1. rhombohedral Sr₄Ce₃PaN₈ (R3̄m): r²SCAN average Bader volume of Sr 17.7 Å^3, average Bader volume of Ce 17.5 Å^3, average Bader volume of Pa 17.2 Å^3, average Bader volume of N 16.8 Å^3
2. orthorhombic Sc₃Ag₂Ga₃ (Cmcm): r²SCAN average Bader volume of Sc 12.5 Å^3, average Bader volume of Ag 23.6 Å^3, average Bader volume of Ga 22.3 Å^3
3. Ti5ZnAl3 (P63/mcm): r²SCAN average Bader volume of Ti 13.0 Å^3, average Bader volume of Zn 17.4 Å^3, average Bader volume of Al 21.0 Å^3
4. tetragonal CuFe₂InSe₄ (I4̄2m): r²SCAN average Bader volume of Cu 15.3 Å^3, average Bader volume of Fe 14.7 Å^3, average Bader volume of In 21.0 Å^3, average Bader volume of Se 30.5 Å^3
5. tetragonal NiFeGaO₄ (P4₁22): r2SCAN+U average Bader volume of Ni 8.4 Å^3, average Bader volume of Fe 7.3 Å^3, average Bader volume of Ga 8.9 Å^3, average Bader volume of O 11.9 Å^3
6. orthorhombic K₂LiMnBr₅ (Cmc2₁): r2SCAN+U+rVV10 average Bader volume of K 21.1 Å^3, average Bader volume of Li 4.2 Å^3, average Bader volume of Mn 14.4 Å^3, average Bader volume of Br 40.2 Å^3
7. monoclinic Ba₄RhAg (C2/c): r²SCAN average Bader volume of Ba 37.2 Å^3, average Bader volume of Rh 47.6 Å^3, average Bader volume of Ag 52.0 Å^3
8. trigonal LiMgInBr₆ (P3̄1c): r2SCAN+rVV10 average Bader volume of Li 4.2 Å^3, average Bader volume of Mg 5.9 Å^3, average Bader volume of In 15.0 Å^3, average Bader volume of Br 35.8 Å^3
9. Y2ZrGa9 (P4/mmm): r²SCAN average Bader volume of Y 15.0 Å^3, average Bader volume of Zr 15.3 Å^3, average Bader volume of Ga 19.5 Å^3
10. Sc6Ga2C (Fm-3m): r²SCAN average Bader volume of Sc 13.3 Å^3, average Bader volume of Ga 36.2 Å^3, average Bader volume of C 16.6 Å^3
11. KLi2AcCl6 (R3): r2SCAN+rVV10 average Bader volume of K 20.6 Å^3, average Bader volume of Li 3.5 Å^3, average Bader volume of Ac 25.6 Å^3, average Bader volume of Cl 30.3 Å^3
12. monoclinic Er₃AmS₆ (P2₁/m): r²SCAN average Bader volume of Er 14.8 Å^3, average Bader volume of Am 19.9 Å^3, average Bader volume of S 27.5 Å^3
13. tetragonal SrAu₂In₆ (P4/mmm): r²SCAN average Bader volume of Sr 20.4 Å^3, average Bader volume of Au 29.4 Å^3, average Bader volume of In 24.8 Å^3
14. monoclinic La₃CoZn (C2/m): r²SCAN average Bader volume of La 27.6 Å^3, average Bader volume of Co 22.3 Å^3, average Bader volume of Zn 28.4 Å^3
15. orthorhombic La₁₁Ir₄In₉ (Cmmm): r²SCAN average Bader volume of La 24.3 Å^3, average Bader volume of Ir 27.9 Å^3, average Bader volume of In 32.3 Å^3
16. orthorhombic MgAu₅Zn₆ (Immm): r²SCAN average Bader volume of Mg 5.8 Å^3, average Bader volume of Au 21.4 Å^3, average Bader volume of Zn 12.7 Å^3
17. trigonal Ti₃CoNi₂ (P3̄m1): r²SCAN average Bader volume of Ti 10.1 Å^3, average Bader volume of Co 16.9 Å^3, average Bader volume of Ni 16.6 Å^3
18. Mg2Co3Ga4 (Fmmm): r²SCAN average Bader volume of Mg 5.9 Å^3, average Bader volume of Co 15.4 Å^3, average Bader volume of Ga 18.7 Å^3
19. orthorhombic CaPtAuAl₅ (Imm2): r²SCAN average Bader volume of Ca 14.3 Å^3, average Bader volume of Pt 39.3 Å^3, average Bader volume of Au 37.3 Å^3, average Bader volume of Al 11.5 Å^3
20. trigonal Ba₃Fe₂HfO₉ (P3̄m1): r2SCAN+U average Bader volume of Ba 20.6 Å^3, average Bader volume of Fe 7.2 Å^3, average Bader volume of Hf 9.7 Å^3, average Bader volume of O 12.3 Å^3
21. C15H18N2O4S (P-1): r2SCAN+rVV10 average Bader volume of C 8.4 Å^3, average Bader volume of H 6.4 Å^3, average Bader volume of O 15.8 Å^3, average Bader volume of N 14.0 Å^3, average Bader volume of S 25.5 Å^3
22. triclinic VBrCl₂ (P1̄): r2SCAN+U+rVV10 average Bader volume of V 9.4 Å^3, average Bader volume of Br 33.8 Å^3, average Bader volume of Cl 29.2 Å^3
23. rhombohedral Y₂AgSe (R3̄m): r2SCAN+rVV10 average Bader volume of Y 16.7 Å^3, average Bader volume of Ag 35.3 Å^3, average Bader volume of Se 31.2 Å^3
24. cubic Mg₂AuGa (Fm3̄m): r²SCAN average Bader volume of Mg 6.0 Å^3, average Bader volume of Au 33.4 Å^3, average Bader volume of Ga 26.2 Å^3